crystal, space group, system, method, remark, ²⁹Si isotropic hyperfine coupling constant [MHz], anisotropic ²⁹Si hyperfine constant b (A∥ = a + 2b) [MHz]
diamond cubic silicon, Fd-3m, "Al_Si-Al_Si pair, charge -1, spin 1/2, about D3d symmetry, nucleus: Si with 3 Si at 2.34 to 2.35 Å and 1 Al at 2.40 Å, 2.4 Å from the atom with the most spin, mean of 6 alike", DD-PBE0 on HSE06 geometries, the isotropic part lacks core polarization, -7.54, -2.84